PET-OMAD-S (machine-learned potential) run on Ir₅Sn₇ (I4mm, No. 107), -4.5% equibiaxial strain in (001) finished: energy relative to the unstrained cell = 84.30 meV/atom, mean in-plane stress, positive in tension = -16.54 GPa
MACE-MPA-0 (machine-learned potential) run on ordered SnS₁.₅Se₀.₅, freestanding sheet, ε = +6% along the shortest lattice translation, zero transverse strain finished: energy relative to the unstrained cell = 25.77 meV/atom, uniaxial stress, positive in tension = 3.129 N/m
Stillinger-Weber (force field) run on zinc blende ZnS (F-43m, No. 216), biaxially strained by +1.5% in the (110) plane, cell otherwise fixed finished: energy relative to the unstrained cell = 4.303 meV/atom, mean in-plane stress, positive in tension = 2.208 GPa
Tersoff (force field) run on GeSi2 (Cm), +1% uniaxial strain along [010] finished: energy relative to the unstrained cell = 0.913 meV/atom, uniaxial stress, positive in tension = 1.423 GPa